WTi2SnS8 (C2/m) by PBE → near-Fermi-level density of states (DOS, window half-width ≈ 0.4 eV) 0.382 states/eV per atom
BaCaCu2O4 (Amm2, no. 38), P = 8 GPa by PET-OMAD-S (machine-learned potential) → cell volume per atom 13 A^3/atom